Computed values

Task: estimate the r²SCAN+D4 result for a (001) slab of pyrite CuS$_{2}$ (slab thickness = 5.8 Å).
Answer: N(E) within ~0.2 eV of E$_{F}$ 0.822 states/eV per atom

Q: What does DFT (PBEsol) give for CGeSi4 [Imm2]?
A: The N(E) within ~0.2 eV of E$_{F}$ is 0.077 states/eV per atom.

Task: estimate the r2SCAN meta-GGA result for a (001) slab of α-Sr$_{2}$VO$_{4}$ (slab thickness = 6.3 Å).
Answer: N(E) within ~0.2 eV of E$_{F}$ 0.371 states/eV per atom, spin polarisation near the Fermi level 95.08 % and largest local spin magnetic moment μ$_{spin}$ 0.772 μB

Q: What does DFT (PBE) give for a (100) slab of Ni$_{3}$Fe [I4/mmm] (slab thickness = 5.3 Å)?
A: The N(E) within ~0.2 eV of E$_{F}$ is 1.247 states/eV per atom, the spin polarisation near the Fermi level is -72.83 % and the largest local spin magnetic moment μ$_{spin}$ is 3.060 μB.